Simulation summary

Compound; Case; Theory; Remark; Lower bound on the transition state's imaginary frequency [cm-1]
Si(110) with a single hydrogen atom chemisorbed on each first-layer silicon atom; "etch step (*Si)SiCl3 → *SiCl + SiCl2(g) (SiCl2 leaving; once the site has reacted with 2 HCl), 1.25 nm² cell"; r2SCAN+rVV10; "other bonds change too; so low a frequency is only rough"; 129
(101)-oriented alpha-cristobalite SiO2 with a silanol number of 4.9 OH/nm2 (all single silanols); "reaction O-ZrCl(OH)2* + H2O → O-Zr(OH)3* + HCl (co-reactant's ligand exchange; following O-H* + ZrCl4 → O-ZrCl3* + HCl and then O-ZrCl3* + H2O → O-ZrCl2(OH)* + HCl and then O-ZrCl2(OH)* + H2O → O-ZrCl(OH)2* + HCl; the grafted Zr is bonded to one O and one OH of the surface), 1.63 nm² cell"; r2SCAN+rVV10; "the saddle may be that of another motion; so low a frequency is only rough"; 31
Ge(110) with a single hydrogen atom chemisorbed on each first-layer germanium atom; etch step (*Ge)(*GeH)2Ge• + PF5(g) → (*Ge)(*GeH)2GeF + PF4(g) (the dangling bond taking F from PF5), 1.36 nm² cell; r2SCAN+rVV10; so low a frequency is only rough; 125
Si0.5Ge0.5(100)-(2×1):H (one H per dimer atom); etch step Cl2(g) → Cl (on a further Ge) + Cl (on a further Si), with the surface's Ge-Si parted (the first reaction of Cl2 near the Si-Ge dimer bond of (*GeH)(*Si)2SiH), at a site with one Si that starts bonded to H at 1.49, Si at 2.35, Si at 2.36 and Ge at 2.46 Å, 1.22 nm² cell; r2SCAN+rVV10; "one random arrangement of the alloy; so low a frequency is only rough"; 99
monolayer MoSe2; etch step ClF3(g) → ClF2 (near the surface, with no covalent bond to it) + F (on 1 Se), where the ClF2 is held as an anion (ClF3 breaking its Cl-F bond), 1.51 nm² cell; r2SCAN+rVV10; so low a frequency is only rough; 119
bare monoclinic ZrO2(-111); reaction Ti(OiPr)4 → Ti(OiPr)3* + OiPr* (dissociative adsorption), 1.33 nm² cell; r2SCAN+rVV10; "the saddle covers only a later part of the step; so low a frequency is only rough"; 53
hydroxylated anatase TiO2(001) with 4.7 terminal OH/nm²; "reaction O-Ti(NEtMe)3* + H2O → O-Ti(NEtMe)2(OH)* + HNEtMe (co-reactant's ligand exchange; following O-H* + Ti(NEtMe)4 → O-Ti(NEtMe)3* + HNEtMe; the grafted Ti is bonded to one O of the surface), 1.28 nm² cell"; r2SCAN+rVV10; "the saddle covers only a later part of the step; the starting surface has a lower form"; 314